SrMnZrN3 (space group P21/m)
functional: DFT (r2SCAN)
remark: doubtful
E_form: -1.13 eV atom⁻¹

Au3GaSn(010) surface (space group P2_1/m), film 4.2 angstroms in thickness
functional: DFT (PBEsol)
work function Φ: 4.47 eV

Nb2CN (space group P-6m2), neutral V_Nb center (next to 6 N), periodic cell with 32 atoms
functional: hybrid DFT (HSE06)
density of states within about 0.4 eV of the Fermi energy: 0.317 states/eV per atom

Li8Pb3(110) surface (space group C2/m), film 8.1 angstroms in thickness
functional: DFT (r2SCAN)
surface energy σ: 0.81 J/m^2